DFT results

r2SCAN on HSE06 geometries run on wurtzite AlN (P63mc), Mg on Al's site next to S on N's site, charge +1, spin 1/2, about Cs symmetry, nucleus: N with 3 Al at 1.90 to 1.96 Å and 1 Mg at 2.12 Å, with the most spin (remark: in a test radical the isotropic part was over 25% off the all-electron value) finished: isotropic hyperfine parameter A_iso of ¹⁴N = 34.8 MHz, dipolar hyperfine coupling T of ¹⁴N (A∥ = A_iso + 2T) = 29.9 MHz